## Ge on Ru's site in amorphous Ru72B28, mean over sites
PBEsol on r2SCAN geometries results
remark: not checked against measurements; a learned potential made the glass; some hops don't start from their lowest state; some hops differ from the host atom's; sites were chosen for an easy hop of the host's atom
vacancy binding energy, Eb, with a neighbouring Ru vacancy (positive if attractive): 0.45 eV

## free-standing (001)-cut membrane of rutile-structured GeO2 (P42/mnm) comprising 10 cationic layers, 2×2 cell, with 4 HF taken up on each face per 78 Å² cell
r2SCAN+rVV10 results
remark: the same calculation in HSE06 missed its lab check; sensitive to the arrangement of H; the k-mesh can miss a band edge
depth of the bulk valence band maximum below the average of the two surface vacuum levels: 7.69 eV

## InGaZnO4 (amorphous, surface OH: 6.9 nm⁻²), band of the Al-O stretch of O bonded to Al, Ga and Zn (mixed with the skeletal bend at Ga bonded to five O; one mode per cell) at the reacting site before the step O-AlMe(OiPr)* + H2O → O-Al(OH)(OiPr)* + CH4 (earlier: AlMe2(OiPr) monomer binds at O-H and loses Me as CH4), 1.2 nm² cell
GGA-PBEsol results
remark: such values missed their lab check in r2SCAN+rVV10; one small patch, and a learned potential made the glass
harmonic vibrational frequency: 817 cm⁻¹

## amorphous 2:3:1 indium-gallium-zinc oxide, Zn atom (bonded to 4 O; 3.56 Å from the defect) at an O vacancy with one H 2.0 Å away (charge -1; as H on metal; the missing O was bonded to 1 In and 2 Ga; the metals nearest to the vacant site are In at 1.5 Å, Ga at 2.0 Å, Ga at 2.6 Å, Zn at 3.3 Å and Ga at 3.4 Å)
HSE06 on r2SCAN geometries results
remark: such values missed their lab check; a learned potential made the glass; it may ionize in a larger cell; metals trap two of the electrons, and in HSE06 such forms are almost never as stable as charge +1
⁶⁷Zn NMR quadrupolar coupling parameter C_Q: -25.1 MHz

## V_O near the interface of m-ZrO2 (001) over amorphous SiO2, 0.2 Å into the monoclinic ZrO2 from interface 1, total charge 0, reaction: the O vacancy + H2 → 2 H on its cations
RPBE results
remark: one path at one site in one model; not checked against measurements
forward reaction barrier: 0.93 eV
Ea,rev: 1.38 eV
reaction energy: -0.45 eV

## α-cristobalite SiO2(101) with 4.9 F per nm², etch step (*O)SiF3 + ClF3(g) → *OClF2 + SiF4(g) (ClF3 breaking the last Si-O back bond; once the site has reacted with 2 HF), 1.63 nm² cell
HSE06-D3(BJ)//r2SCAN+rVV10 results
calculated band gap of the thin slab before the reaction step, including surface states: 8.10 eV
energy of the highest occupied state of the initial slab, referenced to vacuum: -10.12 eV
vacuum-referenced lowest unoccupied eigenvalue of the slab prior to the step: -2.02 eV

## amorphous In-Ga-Zn oxide (In:Ga:Zn = 2:1:2), O atom (bonded to 2 In and 1 Zn; 3.11 Å from the defect) at an O vacancy (charge 0; the missing O was bonded to 2 In and 1 Zn; nearest metals In at 1.7 Å, In at 1.9 Å, Zn at 2.0 Å, Zn at 2.9 Å and Ga at 3.6 Å)
HSE06 on r2SCAN geometries results
remark: such values missed their lab check; a learned potential made the glass
¹⁷O quadrupolar coupling constant C_Q: 4.67 MHz

## a single Hf adatom on bare AlN(10-10)
transition-state theory on PBEsol with r2SCAN+rVV10's prefactor results
remark: the same calculation in r2SCAN+rVV10 missed its lab check on barriers; the adatom is metastable, as it's lower once it enters or rearranges the surface
jump rate per path along the easiest diffusion direction at 25 °C: 2.7e-09 s⁻¹
jump rate per path along the easiest diffusion direction at 100 °C: 5.4e-05 s⁻¹
jump rate per path along the easiest diffusion direction at 250 °C: 4.3 s⁻¹
jump rate per path along the easiest diffusion direction at 400 °C: 2300 s⁻¹

## adsorbed H2O on NiSi(111) (mixed Ni/Si termination, O precoverage 13.0 nm⁻²), 1.16 nm² cell
r2SCAN+rVV10//rev-vdW-DF2 results
remark: the same calculation in rev-vdW-DF2 missed its lab check on clean surfaces; the surface itself rearranges; the layer rearranges into a lower form than its reference; the layer has a lower arrangement that the search missed; may include a further rebuilding of the surface
binding energy to the surface (negative if bound): -1.09 eV
ΔE_ads relative to the clean surface (positive = weaker adsorption): -0.31 eV

## MgZn7Se8 in F-43m, Nb on Zn's site, an ordered alloy, on the 4b site with 4 Se neighbours at a mean 2.47 Å
DD-RSH-CAM results
remark: less sure for a partly filled d or f shell; a charge may not be stable
(+3/+2) thermodynamic transition level above the valence band edge: 0.19 eV
(+3/+2) thermodynamic transition level below the conduction band edge: 3.01 eV

## sodium-doped CdTe (F-43m) with a dopant concentration of 9.0×10²⁰ atoms/cm³ (6.25% of the cadmium replaced), periodic array of neutral dopants, at the undoped r2SCAN+rVV10 lattice, no spin-orbit coupling
r²SCAN results
remark: the same calculation in HSE06 missed its lab check
shift of the absorption onset to higher energy on adding as many holes to the rigid bands of the undoped host: 0.386 eV
m_opt (pristine host, rigid-band model, equal hole density): 0.637 m_0
unscreened Drude plasma frequency of the pure host with equivalent rigid-band hole doping: 1.40 eV

## nitrogen substituted on the oxygen site at the 180° domain wall on (010) in ferroelectric Pca2_1 HfO2, with the tetragonal pattern reversed and the polar layers in register, which is locally Pbca, at -2% biaxial strain across the polar axis, charge -1, defect at (0.25, 0.75, 0.25) of the non-polar parent's cell, 3-fold O site, one defect per 52 Å² of wall
r2SCAN on r2SCAN+rVV10 geometries results
remark: not checked against measurements; uncorrected for its images' field, which can attract the wall
defect–domain-wall binding energy (positive = attractive): 0.037 eV
defect energy offset between the two domains, magnitude: 0.001 eV

## normal Si-Si bond with an extra N atom near the interface of SiO2 on the (001) face of Si0.75Ge0.25 strained to Si, 1.6 Å into the Si0.75Ge0.25 from interface 1
HSE results
remark: one site in one model; the defect moves or rebonds away from this site
net spin magnetic moment in charge state +1: 0.00 Bohr magnetons
shortest bond length of the N atom, to Si, charge state +1: 1.680 Å
IAO atomic charge of N for the defect in charge state +1: -1.10 e

## gaseous WF6(thf)⁻, doublet, in loosely held pieces, anion of: hexafluoro(tetrahydrofuran)tungsten
ωB97X-D3(BJ) results
minimum W-F distance: 1.884 Å
W-O internuclear distance: 5.454 Å

## diffusion of the N vacancy along the Σ13 (510)[001] symmetric tilt grain boundary in rock-salt TiN
GGA-PBEsol results
remark: not checked against measurements
migration energy along [001]: 1.63 eV
migration energy along [1-50]: 3.02 eV
minimum migration barrier over directions, relative to the bulk value: -2.08 eV
migration barrier in the easiest direction minus the bulk's, plus the segregation energy: -2.14 eV

## the reaction IrCl(CO)3* → IrCl(CO)2* + CO* on Ir(111) precovered with 11.6 Al per nm², 1.03 nm² cell
harmonic transition-state theory on r2SCAN+rVV10//rev-vdW-DF2 results
remark: the same calculation in rev-vdW-DF2 missed its lab check on clean surfaces' barriers; the search may have missed a lower arrangement of the layer; the path may rise further; only an estimate, as no saddle converged; may be too fast, as any rise to the separated fragments isn't counted; further bonds break past the saddle
log10 of the reactive sticking coefficient at 300 °C: -4.5